Q: What does RPBE//rev-vdW-DF2 give for the reaction NH2* → NH* + H* on Rh(211) precovered with 9.4 NH per nm² (slab area 1.07 × 10⁻¹⁴ cm² per cell) (remark: not checked against measurements)?
A: The reaction energy (each species adsorbed separately) is 0.95 eV.

Q: What does r2SCAN+rVV10//rev-vdW-DF2 give for the elementary step CCCHCHO* + * → CCCHCO* + H* on Ir(100) (remark: not checked against measurements)?
A: The reaction energy (each species adsorbed separately) is -0.30 eV.

Q: What does RPBE//rev-vdW-DF2 give for the reaction AlH(Me-amd)* → Al(Me-amd)* + H* on Al-terminated NiAl(100) (Me-amd: N,N'-dimethylacetamidinate) (remark: this method puts whole depositions too far uphill)?
A: The reaction energy (each species adsorbed separately) is 0.01 eV.